Simulation summary

wurtzite CdS (+3% strain along [0001], no Poisson relaxation) was studied in Stillinger-Weber (force field), where its E(ε) − E(0) equals 8.308 meV per atom and its applied uniaxial stress (σ > 0 for tension) equals 3.521 GPa.
IrPdMg2 [Fm-3m] was studied in r²SCAN, where its volume equals 15 A^3/atom.
orthorhombic Nb5Mo [Cmmm, no. 65] was studied in MACE-MPA-0 (machine-learned potential), where its volume equals 18 A^3/atom.
orthorhombic CSe2 [Cmce, no. 64] (under an applied pressure of 6 GPa) was studied in PBEsol+D3(BJ) (remark: without LO-TO splitting), where its highest phonon wavenumber at q = 0 (without LO–TO splitting) equals 1208 cm-1.